DFT results

RbAlSiTe4 (P4/nbm) by r2SCAN+rVV10 → density ρ 4.20 g/cm³, energy above the lowest-energy combination of other phases 10 meV/atom, cohesive energy 3.37 eV per atom
AgYOS (P4/nmm) by r2SCAN+rVV10 → density ρ 6.02 g/cm³, energy above the lowest-energy combination of other phases 63 meV/atom, cohesive energy 5.57 eV per atom
SrTaO3 (I4/mcm) by r2SCAN → density ρ 8.05 g/cm³, energy above the lowest-energy combination of other phases 73 meV/atom, cohesive energy 6.78 eV per atom, DOS at E_F 0.22 per eV per atom
DyInPb2 (P4/mmm) by r2SCAN → density ρ 10.59 g/cm³, energy above the lowest-energy combination of other phases 17 meV/atom, DOS at E_F 0.48 per eV per atom
TiSb12O20 (I23) by r2SCAN → density ρ 6.09 g/cm³, energy above the lowest-energy combination of other phases 83 meV/atom, cohesive energy 4.29 eV per atom
Ca3Pd2Zn4Ga5 (Immm) by r2SCAN → density ρ 6.14 g/cm³, energy above the lowest-energy combination of other phases 32 meV/atom, cohesive energy 2.99 eV per atom, DOS at E_F 0.42 per eV per atom
YSI (Pmmn) by r2SCAN+D4 → density ρ 3.95 g/cm³, energy above the lowest-energy combination of other phases -18 meV/atom [experimental value: YSI (hexagonal): density 4.03 g/cm³ (X-ray density)]
ScOF (R-3m) by r2SCAN+D4 → density ρ 4.12 g/cm³, energy above the lowest-energy combination of other phases 71 meV/atom
Mn2NbGe (I4/mmm) by r2SCAN → density ρ 7.50 g/cm³, energy above the lowest-energy combination of other phases 168 meV/atom, cohesive energy 4.34 eV per atom, DOS at E_F 0.60 per eV per atom
Sc2MoO6 (R3) by r2SCAN+rVV10 → density ρ 4.16 g/cm³, cohesive energy 6.55 eV per atom
Zr2Cu (I4/mcm) by r2SCAN+rVV10 → density ρ 7.24 g/cm³, cohesive energy 5.47 eV per atom, DOS at E_F 1.288 per eV per atom
KIO3 (Cm) by r2SCAN+rVV10 → density ρ 4.15 g/cm³, energy above the lowest-energy combination of other phases -99 meV/atom, cohesive energy 3.23 eV per atom [experimental value: KIO3 (triclinic, P1): density 3.89 g/cm³]